Computed values

According to DFT-PBE, Bi$_3$SbPO$_4$Cl (Cm) has a mean distance from Bi to its 3 nearest neighbours of 2.387 Å and a mean distance from Sb to its 3 nearest neighbours of 2.117 Å.